compound, case, functional, remark, "change in electron barrier height, ΔΦB,n (positive = higher EWF) [eV]"
interstitial H in a stack of monoclinic HfO2(010) sandwiched between W(110) electrodes, "3.8 Å inside the electrode from interface 1, 9.4×10¹³ per cm²", LAK, one site in one model; only its sign was checked against measurements, -0.02